When Mn replacing Si at the (113) twin boundary in C54-phase TiSi2 (one impurity atom per 0.72 nm², a being the shortest cell edge and c the longest) is calculated with DFT-PBEsol (remark: not checked against measurements), the solute segregation energy to the energetically preferred site from a substitutional site in bulk TiSi2 (negative if bound) is -2.38 eV.